Computed values

CHCHCCHCH* decomposition to CHCHC* + C2H2* on an Ni-terminated δ-Ni2Si(100) slab with axes labelled so that b < a < c by optB88-vdW//rev-vdW-DF2 (remark: not checked against measurements) → surface reaction energy ΔE, each adsorbate in its own cell 0.47 eV
gaseous SiH3(NH2), name: aminosilane by binary-encounter-Bethe (BEB) theory on Hartree-Fock orbitals with an ωB97M-V threshold (remark: not checked against measurements) → electron-impact TICS at 70 eV 6.85 Å², electron-impact TICS at 100 eV 6.55 Å², electron-impact TICS at 200 eV 5.06 Å², electron-impact TICS at 500 eV 2.90 Å², electron-impact TICS at 1000 eV 1.74 Å²
a-InGaZnO4 at a low density of 5.53 g/cm³, H atom (neighbours In at 1.88 Å (which has 4 O), In at 1.92 Å (5 O), In at 2.45 Å (4 O); nearest O at 2.34 and 2.46 Å) at an O vacancy holding two H (charge 0; as two H on metals; the missing O was bonded to 4 In; nearest metals In at 2.1 Å, In at 2.3 Å, In at 2.3 Å, In at 2.5 Å and Zn at 3.5 Å) by LAK on r2SCAN geometries (remark: such values missed their lab check, which had only other elements; a learned potential made the glass; the structure isn't a minimum in HSE06) → NQCC C_Q for ²H 0.041 MHz, η (EFG) 0.45
gaseous Ru(C2H4)⁺, quartet, cation of: (ethylene)ruthenium by ωB97M-V//ωB97X-D3(BJ) (remark: the doublet is spin-contaminated, so the true gap may differ much) → ΔE_el(quartet → doublet) 0.50 eV
[Ru(C3H6NO3)(H2O)4]²⁺ complex in water, octahedral, doublet, ligand bound by 1 amine N and 1 carboxyl O, protonated at alcohol O; ligand, in any protonation state: L-serinate by B3LYP-D4/C-PCM with no outer waters → Ru–O_carboxyl bond distance 1.969 angstrom, Ru–N(amine) distance 2.071 angstrom, shortest Ru–O(water) distance 2.028 angstrom, longest Ru–O(H2O) bond 2.144 angstrom
gaseous CF3CH=CHF, name: (E)-1,3,3,3-tetrafluoropropene by r2SCAN-D4//ωB97X-D3(BJ) (remark: this method's mean absolute error is over its lab check's limit; the ion is at best metastable) → adiabatic electron affinity (AEA) -0.18 eV
monoclinic hafnium oxide, Cu_Hf center, charge 0, spin 1/2, about C1 symmetry, nucleus: O with 1 Cu at 1.86 Å and 2 Hf at 2.13 to 2.17 Å, 2.77 Å from the atom with the most spin by HSE06 hybrid DFT (remark: a lower, rearranged state exists) → p-orbital spin population in the atom's PAW sphere 0.022 electrons
wurtzite GaN doped with 8.33% La on the cation sites, (0001) monodomain film, in-plane biaxial strain +1%, a single quasi-random Ga44La4N48 configuration by r2SCAN+rVV10 (remark: this method missed its lab check) → piezoelectric modulus d33,f of a laterally clamped film along the surface normal 3.22 pm/V
amorphous In-Ga-Zn oxide (In:Ga:Zn = 1:2:1), Ga atom (bonded to 4 O; 2.83 Å from the defect) at an O vacancy holding one H (charge +1; as H on metal; the missing O was bonded to 1 In, 1 Ga and 1 Zn; nearest metals Ga at 1.8 Å, In at 2.1 Å, Zn at 2.5 Å, Ga at 2.8 Å and Zn at 3.4 Å) by r2SCAN meta-GGA (remark: not checked against measurements; a learned potential made the glass; without the cell's charged background, about 0.2 eV higher per unit of positive charge; with the core hole its sign may differ) → Ga 1s XPS binding energy shift (initial-state approximation) referenced to the mean of all Ga sites in the defect-free film 0.09 eV, initial-state chemical shift of the Ga 1s XPS binding energy from the same atom's defect-free value 0.02 eV
MnCl⁻ formation by electron attachment to gas-phase MnOCl with loss of a neutral oxygen atom by ωB97M-V//ωB97X-D3(BJ) (remark: not checked against measurements; spin-contaminated) → thermochemical reaction threshold ΔE(0 K) 2.50 eV
the gas-phase reaction Rh(iPr-amd)(chd) + H2 → RhH(chd) + HiPr-amd, chd: 1,3-cyclohexadiene, iPr-amd: N,N'-diisopropylacetamidinato by ωB97M(2)//PBE0-D3(BJ) (remark: not checked against measurements) → enthalpy of reaction at 298 K 170.9 kJ/mol
D024 ZrPt3 [P63/mmc], r2SCAN structure by r2SCAN meta-GGA → v_F (Fermi-surface average) 5.92 ×10⁵ m/s
an isolated pair of neutral Ti and Sr atoms, lowest electronic state found by scalar-relativistic r2SCAN → HOMO energy at 1.2 Å -3.85 eV, HOMO energy at 1.3 Å -3.14 eV, HOMO energy at 1.4 Å -2.69 eV, HOMO energy at 1.5 Å -2.40 eV, HOMO energy at 1.6 Å -2.26 eV, HOMO energy at 1.8 Å -2.80 eV
2H-WSe2 [P63/mmc], vacancy of Se next to a vacancy of Se, 2H polytype, at the measured lattice, charge 0, atom: Se with 3 W at 2.51 to 2.56 Å, 3.2 Å from the defect by HSE06 ΔSCF on r2SCAN geometries (remark: such values missed their lab check, which had only other elements) → Se 3d core-level shift (CLS) referenced to the ideal bulk crystal 0.08 eV
ruthenium aluminide (RuAl) [Pm-3m], randomly placed Ru atoms on Al sites, 6.1 defects per 100 lattice sites, i.e. 12% of the Al sublattice by r2SCAN on PBEsol geometries (remark: run without spin, though such a defect may be magnetic) → Fermi-level DOS per atom 0.85 states/(eV atom)
gaseous SnH2Me2, name: dihydridodimethyltin by PBE0-D3(BJ)//ωB97X-D3(BJ) (remark: not checked against measurements) → IP_vert 9.97 eV, adiabatic ionisation energy 9.05 eV
gaseous SnO2, name: tin dioxide by binary-encounter-Bethe (BEB) theory on Hartree-Fock orbitals with an ωB97M-V threshold → σ_max (total electron-impact ionization) 6.53 Å²
the reaction CH3C* → CH3* + C* on Al/Ni-terminated NiAl(110) by rev-vdW-DF2 (remark: this method missed its lab check) → transition-state energy relative to the adsorbed reactant 1.44 eV
N at the Σ11 (113)[1-10] STGB in fcc Ir, interstitial site, solute coverage 2.72 atoms/nm² by PBEsol + Landauer transport (remark: the same calculation in r2SCAN missed its lab check on pure metals' clean boundaries; may not be converged) → excess specific resistance relative to the clean boundary 0.080 fΩ m², AR 0.358 fΩ m², mean electron reflectivity 42.3 %, conductance per area from the Landauer formula 1.181 ×10¹⁵ S/m²
erbium-doped ZrO2, monoclinic P21/c polymorph, 6.25% cation-site substitution, 1.56% of O sites vacant as compensation, lattice-matched to the polar phase's (111) plane under +2% biaxial strain, own minimum-energy orientation, cation disorder from a single Zr30Er2O63 SQS by r2SCAN+rVV10 → average QTAIM atomic charge of Er 2.20 e, average QTAIM atomic charge of Zr 2.67 e, average QTAIM atomic charge of O -1.34 e
wz-GaN with Sc on 50% of all cation sites, ordered into alternate cation layers along c, homogeneous ferroelectric switching via the layered hexagonal (h-BN-like) state, Ga24Sc24N48 supercell, zero external stress by DFT-LDA (remark: not checked against measurements) → ferroelectric switching barrier 81.2 meV per formula unit, ΔE between final and initial polarization states, E_final − E_initial, with dopants kept on their original sites 0.2 meV per formula unit
amorphous indium-gallium oxide (1:2 In:Ga), O atom (bonded to 1 In and 2 Ga; 3.27 Å from the defect) at an O vacancy (charge 0; the missing O was bonded to 4 In; nearest metals In at 1.9 Å, In at 2.1 Å, In at 2.2 Å, Ga at 3.3 Å and In at 3.6 Å) by HSE06 on r2SCAN geometries (remark: such values missed their lab check; a learned potential made the glass) → nuclear quadrupole coupling constant C_Q of ¹⁷O 5.34 MHz
bare Mo(110) slab, reaction SiH3(NiPr2) → SiH2(NiPr2)* + H* (SiH3(NiPr2) = (diisopropylamino)silane) at a full inhibitor layer of aniline (bound by aniline → C6H6N* + ½ H2; 2.6 per nm²), lateral cell area: 1.54 nm² by r2SCAN+rVV10 (remark: not checked against measurements; a product has no bond to the surface, and might desorb; other bonds change too) → reaction energy before product desorption, relative to the separated reactants -1.12 eV
aqueous conversion of [Ni(C3H3O4)(H2O)4]⁺ (octahedral, triplet, ligand bound by 2 carboxyl O, protonated at carboxyl O) to [Ni(C3H3O4)(H2O)5]⁺ (octahedral, triplet, ligand bound by 1 carboxyl O, protonated at carboxyl O), balanced by liquid water; ligand, in any protonation state: malonate by ωB97M-V/SMD//B3LYP-D4 with no outer waters (remark: not checked against measurements) → standard ΔG at 25 °C 1.2 kJ/mol
surface reaction PtCl(ads) + H(ads) → Pt(ads) + HCl(ads) on Si-terminated PtSi(011) (b < a < c setting) by harmonic transition-state theory on r2SCAN+rVV10//rev-vdW-DF2 (remark: the same calculation in rev-vdW-DF2 missed its lab check on barriers; only an estimate, as no saddle converged) → lg(k_f/s⁻¹) at 200 °C, site-normalised, unit coverages -7.8, lg(k_f/s⁻¹) at 300 °C, site-normalised, unit coverages -4.0, lg(k_f/s⁻¹) at 400 °C, site-normalised, unit coverages -1.4, log10 of the backward rate constant in site⁻¹ s⁻¹ at 300 °C and unit coverages 11.4
O-O dimer formed by self-trapped holes (peroxide, defect charge +2) in an amorphous oxide with cation ratio In:Ga:Zn = 1:3:6, average over VBM sites, E_F at the CBM, referenced to the pristine film by HISS (remark: a learned potential made the glass; not checked against measurements, and a related check on crystals missed) → energy of formation for charge state +2 4.88 eV
a single Al adatom at a B step (with a triangular microfacet), with In in every second site of its edge, of Al(111) by transition-state theory on r2SCAN+rVV10 (remark: this method missed its lab check on barriers; the adatom is metastable, as it's lower once it enters or rearranges the surface; the added element's arrangement is assumed; the prefactor is assumed, and may be tenfold off) → step-edge exchange rate per path for adatom descent at 25 °C 5.3e+09 s⁻¹, step-edge exchange rate per path for adatom descent at 100 °C 1.9e+10 s⁻¹, step-edge exchange rate per path for adatom descent at 250 °C 7.8e+10 s⁻¹
4H-silicon carbide, B_Si-F_i pair, 4H polytype, charge 0, Cs symmetry, local vibrational mode: the 4th highest of 4, in a phonon gap by r2SCAN meta-GGA (remark: the structure may be metastable in r2SCAN) → fraction of the mode's kinetic energy localized on the defect's B atom 0.36, fraction of the mode's kinetic energy on a C atom 1.71 Å from the defect's B atom (larger fraction of 2 such atoms) 0.15, lesser of the fractional contributions to the mode kinetic energy from the 2 C neighbours 1.71 Å away from the B of the defect 0.11, fraction of the mode's kinetic energy localized on the defect's F atom 0.08, fractional contribution to the mode kinetic energy from a C neighbour 1.66 Å away from the B of the defect 0.07, tilt of the defect B atom's oscillation direction away from the c-axis 13 °
amorphous In-Zn oxide (In:Zn = 1:3), In atom (bonded to 6 O at 2.12 to 2.40 Å), defect-free, quenched sample 1 by r2SCAN with semicore states (remark: such values missed their lab check, which had only other elements; a learned potential made the glass) → ¹¹⁵In nuclear quadrupole coupling constant (C_Q) -244 MHz
amorphous indium-gallium oxide (1:1 In:Ga), O atom (of a hydroxyl; neighbours Ga at 1.89 Å (which has 4 O), In at 2.28 Å (6 O); H at 0.971 Å; 0.97 Å from the defect) at an O vacancy holding two H (charge +2; as one H on metal and a hydroxyl; the missing O was bonded to 1 In and 2 Ga; nearest metals Ga at 1.8 Å, Ga at 1.9 Å, In at 2.4 Å, Ga at 3.4 Å and In at 3.8 Å) by r2SCAN ΔSCF (remark: a learned potential made the glass; without the cell's charged background, about 0.2 eV higher per unit of positive charge) → core-electron binding energy shift ΔCEBE of O 1s from the O mean in the defect-free film 1.39 eV
rutile-type TiO2 with 1 Ge substituted for Ti per 8 formula units, single-domain Cm film, coherent (110) epitaxy on RuO2, ideal rutile axes chosen so that a ≤ b, fixed-strain response at 0 K by DFT-LDA (remark: the same calculation in r2SCAN+rVV10 missed its lab check; for one orientation of the dopants; the cell is polar, so this may be a frozen ferroelectric's response; undoped rutile TiO2 comes out much too soft) → large-signal ε_r (E ⊥ film plane, ±1 MV/cm) 131, through-thickness polarization induced by a 1 MV/cm field (polarity with the weaker response) 10.23 μC cm⁻², out-of-plane energy storage density at 1 MV/cm (stiffer polarity) 4.54 J/cm³
the first transition state in the aqueous cleavage of the Ge-F bond of [GeF5-F]²⁻ by water (helped by HF), 3 further explicit waters, etchant at 1 mol/L, dissociative path; at this point: Ge-F breaks and H transfer by ωB97M-V/SMD//B3LYP-D4 (remark: continuum solvation is poor at so high a charge) → Ge(central)–F(leaving) Wiberg index 0.03, IAO partial charge of the central Ge 1.96 e, IAO charge on the leaving F -0.59 e